α-Ga2O3 (R-3c) with 1.56 at.% of the Ga sublattice occupied by Mo (6.5×10^20 cm^-3), periodic array of neutral dopants, at the undoped r2SCAN lattice, site symmetry 3 / r²SCAN (remark: not checked against measurements) / mean nearest-neighbor distance of Mo 2.088 Å / shortest nearest-neighbor distance of Mo 2.065 Å / longest nearest-neighbor distance of Mo 2.111 Å / displacement of Mo from the lattice site 0.05 Å / magnetic moment per dopant 3 μB / mean nearest-neighbor distance of the replaced atom in the undoped host 1.999 Å